compound, case, method, remark, result
BPSG with an atomic ratio B:P:Si = 3:2:14 (modeled as Si28B6P4O75), one Xe atom, transition-state theory on r2SCAN+rVV10, "not checked against measurements; the glass is a bond-switching model; uncertain by an order of magnitude or more; a real film may be far more permeable; in some cells a lower path may be missing, or counted from a lower form of the glass", "decadic logarithm of the gas permeability coefficient in mol/(m s Pa), low-concentration limit, 25 °C, median of 5 model cells -55.6; decadic logarithm of the gas permeability coefficient in mol/(m s Pa), low-concentration limit, 200 °C, median of 5 model cells -40.4; decadic logarithm of the gas permeability coefficient in mol/(m s Pa), low-concentration limit, 400 °C, median of 5 model cells -32.7; decadic logarithm of the gas permeability coefficient in mol/(m s Pa), low-concentration limit, 900 °C, median of 5 model cells -24.9"
amorphous GeS2, "one Ar atom, at one cell's bottleneck, centred 2.34 Å from the nearest atom of the undisturbed glass, closest contact Ar to S 3.11 Å", transition-state theory on r2SCAN+rVV10, not checked against measurements; a learned potential made the glass; what the saddle joins is unconfirmed; the barrier is only a lower bound for its path; uncertain by an order of magnitude or more; a real film may be far more permeable, base-10 logarithm of the gas permeability of that cell in mol/(m·s·Pa) at 25 °C in the dilute limit -24.6; base-10 logarithm of the gas permeability of that cell in mol/(m·s·Pa) at 200 °C in the dilute limit -20.6; base-10 logarithm of the gas permeability of that cell in mol/(m·s·Pa) at 400 °C in the dilute limit -18.5
non-crystalline ZrSiO4, "one He atom, at one cell's bottleneck, in a ring of 2 Zr, 4 Si and 6 O atoms, centred 1.8 Å from the nearest atom of the undisturbed glass, closest contact He to O 2.10 Å", transition-state theory on r2SCAN+rVV10, this method missed its lab check on average over such films; a learned potential made the glass; uncertain by an order of magnitude or more; a real film may be far more permeable, base-10 logarithm of the gas permeability of that cell in mol/(m·s·Pa) at 25 °C in the dilute limit -31.4; base-10 logarithm of the gas permeability of that cell in mol/(m·s·Pa) at 200 °C in the dilute limit -24.8; base-10 logarithm of the gas permeability of that cell in mol/(m·s·Pa) at 400 °C in the dilute limit -21.4; base-10 logarithm of the gas permeability of that cell in mol/(m·s·Pa) at 900 °C in the dilute limit -18.0
organosilicate glass (SiCOH) with 25% of its bridges as Si-CH2-Si (Si32C16O48H32 model), "one CH4 molecule, at one cell's bottleneck, in a ring of 10 Si, 3 C and 7 O atoms, centred 1.65 Å from the nearest atom of the undisturbed glass, closest contact H to H 1.86 Å", transition-state theory on r2SCAN+rVV10, not checked against measurements; the glass is a bond-switching model; uncertain by an order of magnitude or more; a real film may be far more permeable, base-10 logarithm of the gas permeability of that cell in mol/(m·s·Pa) at 25 °C in the dilute limit -39.0; base-10 logarithm of the gas permeability of that cell in mol/(m·s·Pa) at 200 °C in the dilute limit -30.2; base-10 logarithm of the gas permeability of that cell in mol/(m·s·Pa) at 400 °C in the dilute limit -25.6
"amorphous SiO2 of ordinary density, built by bond switching", "one Kr atom, at one cell's bottleneck, in a ring of 7 Si and 7 O atoms, centred 2.27 Å from the nearest atom of the undisturbed glass, closest contact Kr to O 2.65 Å", transition-state theory on r2SCAN+rVV10, "this method missed its lab check on average over such films; the glass is a bond-switching model; uncertain by an order of magnitude or more; this model of silica is too open, and so too permeable", base-10 logarithm of the gas permeability of that cell in mol/(m·s·Pa) at 25 °C in the dilute limit -37.9; base-10 logarithm of the gas permeability of that cell in mol/(m·s·Pa) at 200 °C in the dilute limit -29.2; base-10 logarithm of the gas permeability of that cell in mol/(m·s·Pa) at 400 °C in the dilute limit -24.8; base-10 logarithm of the gas permeability of that cell in mol/(m·s·Pa) at 900 °C in the dilute limit -20.3
a-Si:H with C_H = 10 at.% (simulation cell: H12Si108), "one HF molecule, at one cell's bottleneck, in a ring of 11 Si atoms, centred 1.46 Å from the nearest atom of the undisturbed glass, closest contact H to H 1.22 Å", transition-state theory on r2SCAN+rVV10, "not checked against measurements; a learned potential made the glass; for the intact gas, which may also react with the glass; a lower path may be missing; uncertain by an order of magnitude or more; a real film may be far more permeable", base-10 logarithm of the gas permeability of that cell in mol/(m·s·Pa) at 25 °C in the dilute limit -33.4; base-10 logarithm of the gas permeability of that cell in mol/(m·s·Pa) at 200 °C in the dilute limit -26.7; base-10 logarithm of the gas permeability of that cell in mol/(m·s·Pa) at 400 °C in the dilute limit -23.3
Si32P4O74 model of phosphosilicate glass with one phosphorus atom per eight silicon atoms, one Kr atom, transition-state theory on PBE0-D3(BJ) on r2SCAN+rVV10 geometries, "not checked against measurements; the glass is a bond-switching model; uncertain by an order of magnitude or more; a real film may be far more permeable; in some cells the gas only turns or shifts at the saddle, or counted from a lower form of the glass", "decadic logarithm of the gas permeability coefficient in mol/(m s Pa), low-concentration limit, 25 °C, median of 5 model cells -40.5; decadic logarithm of the gas permeability coefficient in mol/(m s Pa), low-concentration limit, 200 °C, median of 5 model cells -30.8; decadic logarithm of the gas permeability coefficient in mol/(m s Pa), low-concentration limit, 400 °C, median of 5 model cells -25.8; decadic logarithm of the gas permeability coefficient in mol/(m s Pa), low-concentration limit, 900 °C, median of 5 model cells -20.9"
non-crystalline AlN, "one Kr atom, at one cell's bottleneck, centred 0.98 Å from the nearest atom of the undisturbed glass, closest contact Kr to Al 2.46 Å", transition-state theory on r2SCAN+rVV10, not checked against measurements; a learned potential made the glass; bonds of the glass change; a lower path may be missing; uncertain by an order of magnitude or more; a real film may be far more permeable, base-10 logarithm of the gas permeability of that cell in mol/(m·s·Pa) at 25 °C in the dilute limit -171.1; base-10 logarithm of the gas permeability of that cell in mol/(m·s·Pa) at 200 °C in the dilute limit -113.2; base-10 logarithm of the gas permeability of that cell in mol/(m·s·Pa) at 400 °C in the dilute limit -83.9
amorphous SiO2 with one OH group to six Si (modelled as Si36O75H6), "one H2 molecule, at one cell's bottleneck, in a ring of 9 Si and 9 O atoms, centred 1.98 Å from the nearest atom of the undisturbed glass, closest contact H to H 2.04 Å", transition-state theory on r2SCAN+rVV10, not checked against measurements; the glass is a bond-switching model; uncertain by an order of magnitude or more; a real film may be far more permeable, base-10 logarithm of the gas permeability of that cell in mol/(m·s·Pa) at 25 °C in the dilute limit -22.4; base-10 logarithm of the gas permeability of that cell in mol/(m·s·Pa) at 200 °C in the dilute limit -19.0; base-10 logarithm of the gas permeability of that cell in mol/(m·s·Pa) at 400 °C in the dilute limit -17.3
amorphous carbon-doped silicon oxide (SiCOH) with a methyl/Si molar ratio of unity (represented by Si22C22O33H66), "one NH3 molecule, at one cell's bottleneck, centred 1.5 Å from the nearest atom of the undisturbed glass, closest contact H to H 2.00 Å", transition-state theory on r2SCAN+rVV10, "not checked against measurements; the glass is a bond-switching model; one of the path's saddles is unconfirmed, so the barrier may be too low; uncertain by an order of magnitude or more; a real film may be far more permeable", base-10 logarithm of the gas permeability of that cell in mol/(m·s·Pa) at 25 °C in the dilute limit -19.9; base-10 logarithm of the gas permeability of that cell in mol/(m·s·Pa) at 200 °C in the dilute limit -18.0; base-10 logarithm of the gas permeability of that cell in mol/(m·s·Pa) at 400 °C in the dilute limit -16.9
hydrogenated a-SiC containing 42 atom % H (Si40C44H60 supercell), one NO molecule, transition-state theory on rev-vdW-DF2 on r2SCAN+rVV10 geometries, "not checked against measurements; the glass is a bond-switching model; the search can miss sites where the gas takes an electron or reacts; for the intact gas, which may also react with the glass; uncertain by an order of magnitude or more; a real film may be far more permeable; in some cells the gas is partly an ion, which semilocal DFT favours, or the barrier is only a lower bound for its path, or a lower path may be missing, or what the saddle joins is unconfirmed, or the top is approximate, as no saddle converged", "decadic logarithm of the gas permeability coefficient in mol/(m s Pa), low-concentration limit, 25 °C, median of 5 model cells -37.6; decadic logarithm of the gas permeability coefficient in mol/(m s Pa), low-concentration limit, 200 °C, median of 5 model cells -29.6; decadic logarithm of the gas permeability coefficient in mol/(m s Pa), low-concentration limit, 400 °C, median of 5 model cells -25.5"
"a-SiCN:H (39 at.% H, Si36N22C28H54)", "one NH3 molecule, at one cell's bottleneck, in a ring of 13 Si, 10 C and 3 N atoms, centred 1.84 Å from the nearest atom of the undisturbed glass, closest contact H to H 2.01 Å", transition-state theory on r2SCAN+rVV10, not checked against measurements; the glass is a bond-switching model; uncertain by an order of magnitude or more; a real film may be far more permeable, base-10 logarithm of the gas permeability of that cell in mol/(m·s·Pa) at 200 °C in the dilute limit -19.9; base-10 logarithm of the gas permeability of that cell in mol/(m·s·Pa) at 400 °C in the dilute limit -18.3
a-SiOCN containing 11 at.% H (Si40O40N18C10H14 cell), "one CO2 molecule, at one cell's bottleneck, in a ring of 10 Si, 3 C and 7 O atoms, centred 1.48 Å from the nearest atom of the undisturbed glass, closest contact O to H 2.06 Å", transition-state theory on r2SCAN+rVV10, "not checked against measurements; the glass is a bond-switching model; for the intact gas, which may also react with the glass; uncertain by an order of magnitude or more; a real film may be far more permeable", base-10 logarithm of the gas permeability of that cell in mol/(m·s·Pa) at 200 °C in the dilute limit -22.4; base-10 logarithm of the gas permeability of that cell in mol/(m·s·Pa) at 400 °C in the dilute limit -20.4
H-free a-SiO_xC_y with 9 at.% C (cell composition Si42C10O64), one Cl2 molecule, transition-state theory on r2SCAN on r2SCAN+rVV10 geometries, "not checked against measurements; the glass is a bond-switching model; may hold only below about 10^2 Pa; for the intact gas, which may also react with the glass; may be too low, as a cell with no path isn't counted; uncertain by an order of magnitude or more; a real film may be far more permeable; in some cells the top is approximate, as no saddle converged", "decadic logarithm of the gas permeability coefficient in mol/(m s Pa), low-concentration limit, 25 °C, median of 4 model cells -38.0"
non-crystalline Nb2O5, "one He atom, at one cell's bottleneck, in a ring of 6 Nb and 6 O atoms, centred 2.08 Å from the nearest atom of the undisturbed glass, closest contact He to O 2.35 Å", transition-state theory on r2SCAN+rVV10, not checked against measurements; a learned potential made the glass; uncertain by an order of magnitude or more; a real film may be far more permeable, base-10 logarithm of the gas permeability of that cell in mol/(m·s·Pa) at 25 °C in the dilute limit -16.3; base-10 logarithm of the gas permeability of that cell in mol/(m·s·Pa) at 200 °C in the dilute limit -15.1; base-10 logarithm of the gas permeability of that cell in mol/(m·s·Pa) at 400 °C in the dilute limit -14.5
amorphous Si4O5N2, one CO molecule, transition-state theory on rev-vdW-DF2 on r2SCAN+rVV10 geometries, "not checked against measurements; a learned potential made the glass; for the intact gas, which may also react with the glass; uncertain by an order of magnitude or more; a real film may be far more permeable", "decadic logarithm of the gas permeability coefficient in mol/(m s Pa), low-concentration limit, 25 °C, median of 5 model cells -43.5; decadic logarithm of the gas permeability coefficient in mol/(m s Pa), low-concentration limit, 200 °C, median of 5 model cells -33.2; decadic logarithm of the gas permeability coefficient in mol/(m s Pa), low-concentration limit, 400 °C, median of 5 model cells -27.9; decadic logarithm of the gas permeability coefficient in mol/(m s Pa), low-concentration limit, 900 °C, median of 5 model cells -22.4"
porous organosilicate glass (SiCOH) with a CH3:Si ratio of 2:3 (Si27C18O45H54 model), one H2 molecule, transition-state theory on r2SCAN+rVV10, "not checked against measurements; the glass is a bond-switching model; may be far too high, as there is hardly a barrier; uncertain by an order of magnitude or more; a real film may be far more permeable; in some cells a lower path may be missing, or the gas only turns or shifts at the saddle, or the top is approximate, as no saddle converged, or one of the path's saddles is unconfirmed, so the barrier may be too low", "decadic logarithm of the gas permeability coefficient in mol/(m s Pa), low-concentration limit, 25 °C, median of 5 model cells -11.4; decadic logarithm of the gas permeability coefficient in mol/(m s Pa), low-concentration limit, 200 °C, median of 5 model cells -11.3; decadic logarithm of the gas permeability coefficient in mol/(m s Pa), low-concentration limit, 400 °C, median of 5 model cells -11.2"
"a-SiCN:H (21 at.% H, Si46N32C26H28)", "one Ne atom, at one cell's bottleneck, in a ring of 9 Si, 4 C and 5 N atoms, centred 1.45 Å from the nearest atom of the undisturbed glass, closest contact Ne to H 1.82 Å", transition-state theory on r2SCAN+rVV10, not checked against measurements; the glass is a bond-switching model; uncertain by an order of magnitude or more; a real film may be far more permeable, base-10 logarithm of the gas permeability of that cell in mol/(m·s·Pa) at 25 °C in the dilute limit -31.1; base-10 logarithm of the gas permeability of that cell in mol/(m·s·Pa) at 200 °C in the dilute limit -24.8; base-10 logarithm of the gas permeability of that cell in mol/(m·s·Pa) at 400 °C in the dilute limit -21.5
"hydrogenated amorphous carbon (a-C:H, 36 at.% H, C96H54 cell)", "one N2 molecule, at one cell's bottleneck, in a ring of 25 C atoms, centred 1.52 Å from the nearest atom of the undisturbed glass, closest contact N to H 2.10 Å", transition-state theory on r2SCAN+rVV10, "not checked against measurements; the glass is a bond-switching model; for the intact gas, which may also react with the glass; uncertain by an order of magnitude or more; a real film may be far more permeable", base-10 logarithm of the gas permeability of that cell in mol/(m·s·Pa) at 25 °C in the dilute limit -47.0; base-10 logarithm of the gas permeability of that cell in mol/(m·s·Pa) at 200 °C in the dilute limit -35.3; base-10 logarithm of the gas permeability of that cell in mol/(m·s·Pa) at 400 °C in the dilute limit -29.2
"a-SiOₓ (x = 1.5, Si44O66 model)", "one H2O molecule, at one cell's bottleneck, in a ring of 6 Si and 6 O atoms, centred 2.13 Å from the nearest atom of the undisturbed glass, closest contact H to O 1.79 Å", transition-state theory on r2SCAN+rVV10, not checked against measurements; the glass is a bond-switching model; may hold only below about 10^2 Pa; uncertain by an order of magnitude or more; a real film may be far more permeable, base-10 logarithm of the gas permeability of that cell in mol/(m·s·Pa) at 25 °C in the dilute limit -28.1
amorphous Al2SiO5, "one H2O molecule, at one cell's bottleneck, in a ring of 6 Al, 3 Si and 9 O atoms, centred 1.45 Å from the nearest atom of the undisturbed glass, closest contact H to O 1.65 Å", transition-state theory on r2SCAN+rVV10, "not checked against measurements; a learned potential made the glass; bonds of the glass change; may hold only below about 10^-7 Pa; for the intact gas, which may also react with the glass; one of the path's saddles is unconfirmed, so the barrier may be too low; a lower path may be missing; uncertain by an order of magnitude or more; a real film may be far more permeable", base-10 logarithm of the gas permeability of that cell in mol/(m·s·Pa) at 25 °C in the dilute limit -31.2
non-crystalline Si2N2O, "one N2 molecule, at one cell's bottleneck, in a ring of 8 Si, 6 N and 2 O atoms, centred 1.54 Å from the nearest atom of the undisturbed glass, closest contact N to O 2.27 Å", transition-state theory on r2SCAN+rVV10, "not checked against measurements; a learned potential made the glass; for the intact gas, which may also react with the glass; uncertain by an order of magnitude or more; a real film may be far more permeable", base-10 logarithm of the gas permeability of that cell in mol/(m·s·Pa) at 25 °C in the dilute limit -90.7; base-10 logarithm of the gas permeability of that cell in mol/(m·s·Pa) at 200 °C in the dilute limit -62.9; base-10 logarithm of the gas permeability of that cell in mol/(m·s·Pa) at 400 °C in the dilute limit -48.7; base-10 logarithm of the gas permeability of that cell in mol/(m·s·Pa) at 900 °C in the dilute limit -34.3
non-crystalline ZrO2, "one N2 molecule, at one cell's bottleneck, in a ring of 6 Zr and 6 O atoms, centred 1.32 Å from the nearest atom of the undisturbed glass, closest contact N to O 2.09 Å", transition-state theory on r2SCAN+rVV10, "not checked against measurements; a learned potential made the glass; bonds of the glass change; for the intact gas, which may also react with the glass; a lower path may be missing; uncertain by an order of magnitude or more; a real film may be far more permeable", base-10 logarithm of the gas permeability of that cell in mol/(m·s·Pa) at 25 °C in the dilute limit -107.2; base-10 logarithm of the gas permeability of that cell in mol/(m·s·Pa) at 200 °C in the dilute limit -73.5; base-10 logarithm of the gas permeability of that cell in mol/(m·s·Pa) at 400 °C in the dilute limit -56.4
Si44N62H26 supercell representing amorphous SiN:H with 20 at% H, one NH3 molecule, transition-state theory on PBE0-D3(BJ) on r2SCAN+rVV10 geometries, "not checked against measurements; the glass is a bond-switching model; for the intact gas, which may also react with the glass; uncertain by an order of magnitude or more; a real film may be far more permeable; in some cells a lower path may be missing", "decadic logarithm of the gas permeability coefficient in mol/(m s Pa), low-concentration limit, 200 °C, median of 5 model cells -34.2; decadic logarithm of the gas permeability coefficient in mol/(m s Pa), low-concentration limit, 400 °C, median of 5 model cells -29.0"
non-crystalline TiO2, one Ne atom, transition-state theory on rev-vdW-DF2 on r2SCAN+rVV10 geometries, "not checked against measurements; a learned potential made the glass; uncertain by an order of magnitude or more; a real film may be far more permeable; in some cells the barrier is only a lower bound for its path, or the top is approximate, as no saddle converged", "decadic logarithm of the gas permeability coefficient in mol/(m s Pa), low-concentration limit, 25 °C, median of 5 model cells -50.2; decadic logarithm of the gas permeability coefficient in mol/(m s Pa), low-concentration limit, 200 °C, median of 5 model cells -36.7; decadic logarithm of the gas permeability coefficient in mol/(m s Pa), low-concentration limit, 400 °C, median of 5 model cells -29.9"
amorphous TiSi2O6, one H2 molecule, transition-state theory on rev-vdW-DF2 on r2SCAN+rVV10 geometries, not checked against measurements; a learned potential made the glass; uncertain by an order of magnitude or more; a real film may be far more permeable, "decadic logarithm of the gas permeability coefficient in mol/(m s Pa), low-concentration limit, 25 °C, median of 5 model cells -21.9; decadic logarithm of the gas permeability coefficient in mol/(m s Pa), low-concentration limit, 200 °C, median of 5 model cells -18.6; decadic logarithm of the gas permeability coefficient in mol/(m s Pa), low-concentration limit, 400 °C, median of 5 model cells -16.9; decadic logarithm of the gas permeability coefficient in mol/(m s Pa), low-concentration limit, 900 °C, median of 5 model cells -15.1"
a-SiBCN containing 8 at.% H (Si28B24N54C8H10 cell), "one triplet O2 molecule, at one cell's bottleneck, in a ring of 2 Si, 5 B, 2 C and 5 N atoms, centred 1.31 Å from the nearest atom of the undisturbed glass, closest contact O to H 1.96 Å", transition-state theory on r2SCAN+rVV10, "not checked against measurements; the glass is a bond-switching model; the search can miss sites where the gas takes an electron or reacts; for the intact gas, which may also react with the glass; uncertain by an order of magnitude or more; a real film may be far more permeable", base-10 logarithm of the gas permeability of that cell in mol/(m·s·Pa) at 200 °C in the dilute limit -30.4; base-10 logarithm of the gas permeability of that cell in mol/(m·s·Pa) at 400 °C in the dilute limit -25.9
non-crystalline Ta2O5, "one H2 molecule, at one cell's bottleneck, in a ring of 5 Ta and 5 O atoms, centred 1.83 Å from the nearest atom of the undisturbed glass, closest contact H to O 2.14 Å", transition-state theory on r2SCAN+rVV10, not checked against measurements; a learned potential made the glass; uncertain by an order of magnitude or more; a real film may be far more permeable, base-10 logarithm of the gas permeability of that cell in mol/(m·s·Pa) at 25 °C in the dilute limit -19.8; base-10 logarithm of the gas permeability of that cell in mol/(m·s·Pa) at 200 °C in the dilute limit -17.5; base-10 logarithm of the gas permeability of that cell in mol/(m·s·Pa) at 400 °C in the dilute limit -16.2
F-doped silicon oxide (SiOF) with 7 at.% F (amorphous Si36F8O68 model), one Xe atom, transition-state theory on r2SCAN+rVV10, not checked against measurements; the glass is a bond-switching model; uncertain by an order of magnitude or more; a real film may be far more permeable, "decadic logarithm of the gas permeability coefficient in mol/(m s Pa), low-concentration limit, 25 °C, median of 5 model cells -38.7; decadic logarithm of the gas permeability coefficient in mol/(m s Pa), low-concentration limit, 200 °C, median of 5 model cells -29.7; decadic logarithm of the gas permeability coefficient in mol/(m s Pa), low-concentration limit, 400 °C, median of 5 model cells -25.2; decadic logarithm of the gas permeability coefficient in mol/(m s Pa), low-concentration limit, 900 °C, median of 5 model cells -20.5"
organosilicate glass (SiCOH) with one methyl group to three Si (modelled as Si30C10O55H30), "one NO molecule, at one cell's bottleneck, centred 1.66 Å from the nearest atom of the undisturbed glass, closest contact N to H 2.18 Å", transition-state theory on r2SCAN+rVV10, "not checked against measurements; the glass is a bond-switching model; the search can miss sites where the gas takes an electron or reacts; the barrier is only a lower bound for its path; the top is approximate, as no saddle converged; uncertain by an order of magnitude or more; a real film may be far more permeable", base-10 logarithm of the gas permeability of that cell in mol/(m·s·Pa) at 25 °C in the dilute limit -20.0; base-10 logarithm of the gas permeability of that cell in mol/(m·s·Pa) at 200 °C in the dilute limit -18.1; base-10 logarithm of the gas permeability of that cell in mol/(m·s·Pa) at 400 °C in the dilute limit -17.1
non-crystalline Si3N4, "one Ar atom, at one cell's bottleneck, in a ring of 6 Si and 6 N atoms, centred 1.3 Å from the nearest atom of the undisturbed glass, closest contact Ar to Si 2.24 Å", transition-state theory on r2SCAN+rVV10, not checked against measurements; a learned potential made the glass; bonds of the glass change; a lower path may be missing; uncertain by an order of magnitude or more; a real film may be far more permeable, base-10 logarithm of the gas permeability of that cell in mol/(m·s·Pa) at 25 °C in the dilute limit -155.2; base-10 logarithm of the gas permeability of that cell in mol/(m·s·Pa) at 200 °C in the dilute limit -103.1; base-10 logarithm of the gas permeability of that cell in mol/(m·s·Pa) at 400 °C in the dilute limit -76.7; base-10 logarithm of the gas permeability of that cell in mol/(m·s·Pa) at 900 °C in the dilute limit -50.1